{"formula": "NbMo2VO8", "sg": "Pmmm", "case": "Bi replacing Mo (site 1 of 2), 25% Bi doping", "xc": "DFT (PBEsol)", "remark": "doubtful", "volume change per atom [%]": 6.479}
{"formula": "HfNbTe4", "sg": "P-6m2", "case": "As replacing Te (next to 3 Nb), 25% As doping", "xc": "rev-vdW-DF2", "remark": "doubtful", "volume change per atom [%]": -1.949}
{"formula": "HfZrO4", "sg": "P-4m2", "case": "Cu substituting for Zr, 1 in 4", "xc": "DFT (PBE)", "remark": "doubtful", "volume change per atom [%]": -1.887}
{"formula": "TiSiO4", "sg": "F-43m", "case": "Sb replacing Ti, 1 in every 4 substituted", "xc": "DFT (PBEsol)", "remark": "doubtful", "volume change per atom [%]": -6.213}
{"formula": "double perovskite OsNaBa2O6", "case": "Zr replacing Ba, 1 in every 8 substituted", "xc": "DFT (PBE)", "volume change per atom [%]": 2.136}
{"formula": "RuBiO3", "sg": "R3c", "case": "Pd replacing Ru, 25% Pd doping", "xc": "DFT (PBEsol)", "remark": "doubtful", "volume change per atom [%]": 2.660}
{"formula": "α-Pd3Mg", "sg": "I4/mmm", "case": "Cd replacing Pd (site 1 of 3), 16.7% Cd doping", "xc": "r2SCAN meta-GGA", "remark": "doubtful", "volume change per atom [%]": 3.879}
{"formula": "SnSiO4", "sg": "P2", "case": "N replacing O (site 5 of 6), 8.33% N doping", "xc": "DFT (PBEsol)", "remark": "doubtful", "volume change per atom [%]": -0.468}
{"formula": "Si3CGe2", "sg": "I-4m2", "case": "Sb replacing Ge, 25% Sb doping", "xc": "DFT-LDA", "remark": "doubtful", "volume change per atom [%]": 4.567}
{"formula": "NbCrS4", "sg": "P-6m2", "case": "Co replacing Cr, 1 in every 4 substituted", "xc": "rVV10", "remark": "doubtful: the cells may be in different spin or electronic states, so their differences needn't come from the stated change", "volume change per atom [%]": 1.016}
{"formula": "MoVO2", "sg": "P-3m1", "case": "Mn replacing Mo, 25% Mn doping", "xc": "DFT (PBE)", "remark": "doubtful", "volume change per atom [%]": -0.983}